Simulation summary

BaIrSi (P2_13, cubic); DFT-r2SCAN; lowest E_f (antisite pair) 1.35 eV
Gd17BiO27 (P3, trigonal); DFT-r2SCAN; computed band gap 3.44 eV
RbLiZnS2 (I-4m2); r²SCAN+rVV10; mean atomic volume 21.1 Å³/atom
BaLaSe2 (10-17) surface (R-3m, rhombohedral); DFT-r2SCAN; surface energy per unit area 0.62 J m-2
LiPtAl2 (221) surface (Fm-3m, cubic); DFT-r2SCAN; work function Φ 3.78 eV
La2PaO3Te2 (P4/nmm, tetragonal); DFT-r2SCAN; ΔE_f -2.99 eV per atom
Hf3Re2N (P4132), (211) surface; DFT-r2SCAN; surface energy per unit area 2.47 J m-2
Mg8V15O29(BO3) (P1, triclinic); r²SCAN+U; net spin moment 0.00 μB per atom
MnPt4 (C2/m); DFT-r2SCAN; mean atomic volume 15.1 Å³/atom
KBa2LaPd4 (P2_1/m, monoclinic); DFT-r2SCAN; shear modulus of elasticity 12 GPa; modulus of elasticity in tension 32 GPa
Y2HfN3 (Fddd, orthorhombic); DFT-r2SCAN; net spin moment 0.00 μB per atom
Sc9Bi5O5 (P4/n, tetragonal), species: H2 H2O; r²SCAN+rVV10; negative of the reaction energy for H2 uptake 1.98 eV per molecule; gravimetric H2 uptake in the first step 0.09 %; negative of the reaction energy for H2O uptake 4.44 eV per molecule; gravimetric H2O uptake in the first step 1.1 %
Ba3Hf2TaNbO12 (Cmme, orthorhombic); DFT-HSE06; D_calc 7.51 g cm⁻³; energy relative to the most stable decomposition products 24 meV per atom
Rb4Hf5O12 (R-3, rhombohedral); r²SCAN+rVV10; mean atomic volume 16.0 Å³/atom
Mg2HfTi2CN4 (R3m, rhombohedral); DFT-r2SCAN; mean atomic volume 10.4 Å³/atom
ZnHfTa2O8 (P2, monoclinic); DFT-HSE06; electronic part of the relative permittivity (ε_el) 4.35; frequency of the softest optical mode at the Brillouin-zone center 99 cm⁻¹; highest Γ-point phonon frequency including LO–TO splitting 860 cm⁻¹
PbTi14Sn4TcO40 (P-1); DFT-r2SCAN; shear modulus of elasticity 97 GPa; modulus of elasticity in tension 250 GPa
spinel magnesium indium sulfide; r²SCAN+rVV10; D_calc 4.07 g cm⁻³; energy relative to the most stable decomposition products -10 meV per atom; atomization energy per atom 3.83 eV per atom [observed: density = 4.132 g/cm³ (spinel, X-ray density)]
Dy6Ni16Si7 (Pmm2, orthorhombic); DFT-r2SCAN (remark: 4f levels left out); computed band gap 0.00 eV
Zr3Sn2ON (P2/m, monoclinic); DFT-r2SCAN; D_calc 7.50 g cm⁻³; energy relative to the most stable decomposition products 268 meV per atom; atomization energy per atom 5.82 eV per atom; D(E_F) 0.38 per eV per atom
K3Li6BaMn2O8 (C2/c, monoclinic); r²SCAN+U; shear modulus of elasticity 24 GPa; modulus of elasticity in tension 64 GPa
CaPbCdF6 (P3m1, trigonal); r²SCAN+rVV10; bulk modulus K 94 GPa
HgInPSe (Pmn2_1, orthorhombic); the study of doping limits (r²SCAN, against HSE06's band edges); E_pin(p-type) − E_VBM 0.91 eV; n-type Fermi-level pinning position below the conduction band edge -0.42 eV
Ti2GaGe3 (111) surface (Pmma, orthorhombic); DFT-r2SCAN; surface energy per unit area 1.38 J m-2
TlSc3Ta11C7S14 (R3); DFT-r2SCAN; net spin moment 0.00 μB per atom
Mg19Cd5Te23 (Amm2, orthorhombic); r²SCAN+rVV10; mean atomic volume 32.9 Å³/atom
Zn9B2N8 (P2_13, cubic); DFT-HSE06; computed direct gap E_g^dir 1.74 eV
Li18Zr9AsN17 (P3m1, trigonal); DFT-r2SCAN; D_calc 4.39 g cm⁻³; energy relative to the most stable decomposition products 79 meV per atom; atomization energy per atom 4.88 eV per atom
Sr2O(O2) (I4_1/amd, tetragonal); DFT-HSE06; computed band gap 4.72 eV
WC-type molybdenum mononitride (10-10) surface (P-6m2, hexagonal); the study of adsorption in HSE06 (starting from r²SCAN's structures); adsorption energy E_ads of CO calculated with the HSE06 hybrid functional -1.61 eV
TiWFe4Al2 (P4/mmm), neutral Fe vacancy; r²SCAN with the RPA's correction; Fe vacancy formation energy with RPA correction 1.69 eV
Ni5Ga2Al (Cmmm, orthorhombic); DFT-r2SCAN; D_calc 8.35 g cm⁻³; energy relative to the most stable decomposition products 13 meV per atom; atomization energy per atom 4.48 eV per atom; D(E_F) 0.46 per eV per atom